{"formula": "stannite-type Cu2CdSnTe4", "case": "substitutional Ni impurity at the Cu site, 1 in 8", "xc": "r²SCAN", "unit-cell parameter a [Å]": 6.220, "c lattice constant [Å]": 12.44, "mean distance between the dopant and its 4 nearest neighbours [Å]": 2.503, "relative change in volume per atom [%]": -0.563}
{"formula": "Al3BP3As", "sg": "Pmm2", "case": "substitutional C impurity at the As site, 1 in 4", "xc": "r²SCAN", "unit-cell parameter a [Å]": 3.653, "unit-cell edge length b [Å]": 7.412, "c lattice constant [Å]": 5.288, "mean distance between the dopant and its 4 nearest neighbours [Å]": 1.972, "relative change in volume per atom [%]": -3.947}